Computed values

compound & space group & system & theory & remark & result \\
\hline
trigonal WVS3Te & P3m1 & - & rVV10 & - & density of states within about 0.4 eV of the Fermi level 0.323 states/eV per atom; spin polarisation near the Fermi level -32.26 %; largest spin moment on one atom 0.771 μB \\
AgZn$_{7}$Ga$_{4}$ & P$\bar{3}$m1, #164 & $\mathrm{Li_{Ag}}$, 1 in 4 & PBEsol & - & density of states within about 0.4 eV of the Fermi level 0.278 states/eV per atom \\
Ti$_{2}$Sn & P6$_{3}$/mmc, #194 & $\mathrm{W_{Ti}}$ (11-fold site), 1 in 24 & r2SCAN & - & density of states within about 0.4 eV of the Fermi level 0.873 states/eV per atom \\
WRh$_{2}$Co & Amm2, #38 & $\mathrm{Ni_{Co}}$, 1 in 8 & HSE06 & doubtful: the cell isn't fully relaxed & density of states within about 0.4 eV of the Fermi level 0.368 states/eV per atom; spin polarisation near the Fermi level 15.26 %; net spin moment of the cell 12.49 μB; largest spin moment on one atom 2.195 μB \\